DFT results

| Formula | Space group | System | Theory | Adsorption energy of H from the exchange-correlation functional chosen for this run [eV] |
|---|---|---|---|---|
| Cu2CdO4 | I4_1/a | (211) slab | DFT (r2SCAN) | -2.97 |